Simulation summary

solid Pt(cod)(C4F9)2 (C4F9 has SMILES F[C-](F)C(F)(F)C(F)(F)C(F)(F)F), crystalline molecular solid, P-1 symmetry, primitive-cell Z = 4 by rev-vdW-DF2 -> average length of the Pt–C bonds 2.222 Å, smallest intermolecular F–H separation 2.29 Å, minimum intermolecular F–F distance 2.75 Å, smallest intermolecular F–C separation 3.15 Å, smallest intermolecular Pt–C separation 3.92 Å